With DFT (LDA), we obtain for Al1 Au1 Hf2 (space group I4/mmm) a DOS within ~0.4 eV of E$_{F}$ of 0.821 states/eV per atom.
Calculations on Ge1 Pd1 Ti1 (space group Pnma) with DFT-r2SCAN (remark: doubtful: the average over energy may be far from the value at the Fermi level itself, and can even change the other way) yield a DOS within ~0.4 eV of E$_{F}$ of 0.413 states/eV per atom.
Calculations on Ag1 Bi1 (space group Pmma) with rSCAN yield a DOS within ~0.4 eV of E$_{F}$ of 0.404 states/eV per atom.
With DFT-HSE06, we obtain for Sc2BiSb (space group P3m1) (2 + 2 superlattice) a DOS within ~0.4 eV of E$_{F}$ of 0.149 states/eV per atom.